First-principles data

Formula; Symmetry; System; Method; Longest Nb–X distance (X = first-shell neighbor) [angstrom]; Relative change in the (100) interplanar spacing [%]
intermetallic Ti2NbCo4Al5; Pm, No. 6; -2.25% biaxial strain in the (100) plane; PBEsol; 2.752; 2.182